{"formula": "Sc4CS3", "sg": "Cmmm", "xc": "DFT (r2SCAN)", "elastic Debye temperature [K]": 617.8}
{"formula": "Hf6CoPd2", "sg": "Amm2", "xc": "DFT-PBEsol", "elastic Debye temperature [K]": 198.3}
{"formula": "ZnRhSc2", "sg": "P4/mmm", "xc": "DFT-PBEsol", "elastic Debye temperature [K]": 342.8}
{"formula": "GaAlSr2Ba4O2", "sg": "I4/mmm", "xc": "SevenNet-l3i5 (machine-learned potential)", "elastic Debye temperature [K]": 195.9}
{"formula": "IrZr2P", "sg": "P21/m", "xc": "DFT-PBEsol", "elastic Debye temperature [K]": 356.6}
{"formula": "Zn3MgS2Te2", "sg": "Pm", "xc": "DFT-PBEsol", "elastic Debye temperature [K]": 249.9}
{"formula": "NiPdPt2Fe2Mn4", "sg": "I4mm", "xc": "PET-OMat-S (machine-learned potential)", "elastic Debye temperature [K]": 299.4}
{"formula": "Al3Fe6ZrHf2", "sg": "Immm", "xc": "DFT (r2SCAN)", "remark": "doubtful", "elastic Debye temperature [K]": 327.2}